With r2SCAN+D3(BJ)-ATM, we obtain for KCd<sub>2</sub>InTe<sub>3</sub>Se (space group #8) a m<sub>h</sub>* (harmonic average over directions) of 0.358 m_e.
Calculations on Pb<sub>2</sub>Sn<sub>2</sub>MgTe<sub>5</sub> (space group #160) with GGA-PBEsol (remark: doubtful: the gap is so narrow that the bands may be inverted) yield a m<sub>h</sub>* (harmonic average over directions) of 0.096 m_e.
With vdW-DF-cx, we obtain for MgZn<sub>2</sub>F<sub>6</sub> (space group #162) a m<sub>h</sub>* (harmonic average over directions) of 2.121 m_e, a modulus of rigidity (Hill average) of 40.22 GPa, an E<sub>VRH</sub> of 106.0 GPa, an elastic tensor component C<sub>11</sub> of 152.5 GPa and an elastic tensor component C<sub>12</sub> of 79.04 GPa.
Calculations on AuGa<sub>5</sub>Te<sub>8</sub> (space group #111) with r²SCAN yield a m<sub>h</sub>* (harmonic average over directions) of 0.601 m_e.
With optB88-vdW, we obtain for Rb2Li2PbO4 (space group C2/m) a m<sub>h</sub>* (harmonic average over directions) of 2.400 m_e.
With rVV10, we obtain for ordered MgS<sub>0.2</sub>Se<sub>0.8</sub> (space group #71) a m<sub>h</sub>* (harmonic average over directions) of 0.583 m_e.
With mBJ, we obtain for ordered AlP<sub>0.25</sub>As<sub>0.25</sub>Sb<sub>0.5</sub> (space group #38) a m<sub>h</sub>* (harmonic average over directions) of 0.280 m_e.
Calculations on ordered MgSn<sub>0.5</sub>Ge<sub>0.5</sub>P<sub>2</sub> (space group #82) with r2SCAN+rVV10 yield a m<sub>h</sub>* (harmonic average over directions) of 0.332 m_e.
With WC, we obtain for LaSH (space group #194) a m<sub>h</sub>* (harmonic average over directions) of 1.047 m_e.
With GGA-PBEsol, we obtain for Ag<sub>2</sub>Al<sub>2</sub>SO<sub>3</sub> (space group #7) a m<sub>h</sub>* (harmonic average over directions) of 2.301 m_e, a modulus of rigidity (Hill average) of 22.22 GPa, an E<sub>VRH</sub> of 61.44 GPa, a max. Γ phonon freq. (computed cell) of 874.6 cm-1, an enthalpy of mixing ΔH<sub>mix</sub> from the Pna21 end members AgAlO<sub>2</sub> and AgAlS<sub>2</sub> of -5.922 meV/atom and a ν<sub>H</sub> of 0.383.
Calculations on NaAlSeS (space group #5) with MVS yield a m<sub>h</sub>* (harmonic average over directions) of 1.683 m_e.
With optB88-vdW, we obtain for Na<sub>2</sub>SrSiO<sub>4</sub> (space group #121) a m<sub>h</sub>* (harmonic average over directions) of 3.696 m_e and a max. Γ phonon freq. (computed cell) of 835.9 cm-1.
With SCAN+rVV10, we obtain for LiGaSi<sub>2</sub>O<sub>6</sub> (space group #21) a m<sub>h</sub>* (harmonic average over directions) of 2.506 m_e.
With DFT-LDA, we obtain for Ga<sub>3</sub>BP<sub>4</sub> (space group #160) a m<sub>h</sub>* (harmonic average over directions) of 0.227 m_e.
Calculations on ordered Sc<sub>0.25</sub>In<sub>0.5</sub>Al<sub>0.25</sub>N (space group #65) with r²SCAN (remark: doubtful: two programs disagree under PBEsol) yield a m<sub>h</sub>* (harmonic average over directions) of 0.468 m_e.
Calculations on GaSiIO<sub>6</sub> (space group #149) with DFT-LDA yield a m<sub>h</sub>* (harmonic average over directions) of 0.923 m_e.